DFT results

C24H24B2O6 (P-1) by r²SCAN+rVV10 => 45 component of the elastic stiffness tensor in Voigt notation 6.6 GPa, 46 component of the elastic stiffness tensor in Voigt notation 6.4 GPa, 56 component of the elastic stiffness tensor in Voigt notation 1.9 GPa
Zr2Ag3Al2 (Cmmm) by DFT (r2SCAN) => 11 component of the elastic stiffness tensor in Voigt notation 166 GPa, 12 component of the elastic stiffness tensor in Voigt notation 77.7 GPa, 13 component of the elastic stiffness tensor in Voigt notation 84.9 GPa, 22 component of the elastic stiffness tensor in Voigt notation 181 GPa, 23 component of the elastic stiffness tensor in Voigt notation 62.2 GPa, 33 component of the elastic stiffness tensor in Voigt notation 143 GPa
magnesium pyrosulfate (P$\bar{1}$, no. 2) by DFT (r2SCAN) => 24 component of the elastic stiffness tensor in Voigt notation -2.1 GPa, 25 component of the elastic stiffness tensor in Voigt notation 2.9 GPa, 26 component of the elastic stiffness tensor in Voigt notation -7.3 GPa, 34 component of the elastic stiffness tensor in Voigt notation -3.2 GPa, 35 component of the elastic stiffness tensor in Voigt notation -4.4 GPa, 36 component of the elastic stiffness tensor in Voigt notation -15.5 GPa
MnPd$_{6}$Cu (Fm$\bar{3}$m, no. 225) by DFT (r2SCAN) => 11 component of the elastic stiffness tensor in Voigt notation 206 GPa, 12 component of the elastic stiffness tensor in Voigt notation 151 GPa, 44 component of the elastic stiffness tensor in Voigt notation 75.3 GPa
NbS2 (Cmcm) by r²SCAN+rVV10 => 11 component of the elastic stiffness tensor in Voigt notation 196 GPa, 12 component of the elastic stiffness tensor in Voigt notation 63.0 GPa, 13 component of the elastic stiffness tensor in Voigt notation 8.6 GPa, 22 component of the elastic stiffness tensor in Voigt notation 191 GPa, 23 component of the elastic stiffness tensor in Voigt notation 9.3 GPa, 33 component of the elastic stiffness tensor in Voigt notation 45.1 GPa
CaRu$_{2}$AsP (I4mm, no. 107) by DFT (r2SCAN) => 11 component of the elastic stiffness tensor in Voigt notation 266 GPa, 12 component of the elastic stiffness tensor in Voigt notation 99.8 GPa, 13 component of the elastic stiffness tensor in Voigt notation 53.8 GPa, 33 component of the elastic stiffness tensor in Voigt notation 105 GPa, 44 component of the elastic stiffness tensor in Voigt notation 53.4 GPa, 66 component of the elastic stiffness tensor in Voigt notation 125 GPa
V$_{2}$FeRuSb$_{2}$ (Pm, no. 6) by DFT (r2SCAN) => 11 component of the elastic stiffness tensor in Voigt notation 182 GPa, 12 component of the elastic stiffness tensor in Voigt notation 82.4 GPa, 13 component of the elastic stiffness tensor in Voigt notation 86.9 GPa, 22 component of the elastic stiffness tensor in Voigt notation 181 GPa, 23 component of the elastic stiffness tensor in Voigt notation 86.6 GPa, 33 component of the elastic stiffness tensor in Voigt notation 178 GPa
La$_{4}$SiN$_{2}$ (Cmcm, no. 63) by DFT (r2SCAN) => 44 component of the elastic stiffness tensor in Voigt notation 35.4 GPa, 55 component of the elastic stiffness tensor in Voigt notation 41.9 GPa, 66 component of the elastic stiffness tensor in Voigt notation 38.8 GPa
NaBiCr$_{2}$O$_{8}$ (I$\bar{4}$m2, no. 119) by DFT (r2SCAN) => 11 component of the elastic stiffness tensor in Voigt notation 136 GPa, 12 component of the elastic stiffness tensor in Voigt notation 25.1 GPa, 13 component of the elastic stiffness tensor in Voigt notation 49.3 GPa, 33 component of the elastic stiffness tensor in Voigt notation 203 GPa, 44 component of the elastic stiffness tensor in Voigt notation 26.8 GPa, 66 component of the elastic stiffness tensor in Voigt notation 5.9 GPa
Ca$_{2}$Rh$_{3}$Ir$_{2}$B$_{4}$ (Fmmm, no. 69) by DFT (r2SCAN) => 44 component of the elastic stiffness tensor in Voigt notation 88.6 GPa, 55 component of the elastic stiffness tensor in Voigt notation 87.2 GPa, 66 component of the elastic stiffness tensor in Voigt notation 77.9 GPa
BaCu$_{2}$Ga$_{3}$ (Cmcm, no. 63) by DFT (r2SCAN) => 44 component of the elastic stiffness tensor in Voigt notation 59.0 GPa, 55 component of the elastic stiffness tensor in Voigt notation 49.5 GPa, 66 component of the elastic stiffness tensor in Voigt notation 42.8 GPa
C10H8MnN14 (P-1) by r²SCAN+rVV10 => 45 component of the elastic stiffness tensor in Voigt notation 0.2 GPa, 46 component of the elastic stiffness tensor in Voigt notation -0.5 GPa, 56 component of the elastic stiffness tensor in Voigt notation -1.1 GPa